Computed values

When Ta$_4$Au [#69] (-3% (010) biaxial strain, out-of-plane dimension fixed) is calculated with EAM (force field) (remark: doubtful: it relaxed to a cell whose proportions differ from the given one's by over 8%), the energy relative to the unstrained cell is 41.90 meV/atom and the mean in-plane stress, positive in tension is -13.24 GPa.

We ran rev-vdW-DF2 on In4Sn [C2/m] (+1.5% biaxial strain in the (001) plane) (remark: doubtful) and found that its energy relative to the unstrained cell is 2.749 meV/atom.